Q: What does rev-vdW-DF2 give for Co_Ir in Ir(100) (site depth 1.8 Å) (remark: the real surface reconstructs, unlike this one)?
A: The vertical offset of Co above the highest atoms of the clean substrate is -1.87 angstrom, the off-site relaxation distance of cobalt is 0.04 angstrom, the Co–Ir NN distance is 2.61 angstrom, the atoms-in-molecules (AIM) charge of cobalt is 0.43 e and the largest host-lattice atomic displacement u_max is 0.07 angstrom.